{"formula": "EuCo4P3", "sg": "P4/mmm", "case": "on the lattice of EuCu4P3", "xc": "optPBE-vdW", "near-Fermi-level density of states (DOS, window half-width ≈ 0.2 eV) [states/eV per atom]": 1.121, "spin polarization ratio near the Fermi energy [%]": 49.00, "largest on-site spin moment [Bohr magnetons]": 6.466}
{"formula": "HfNbIr6", "sg": "Fm-3m, #225", "xc": "SevenNet-0 (machine-learned potential)", "lowest zone-center optical phonon frequency (negative if imaginary) [cm-1]": 66.07}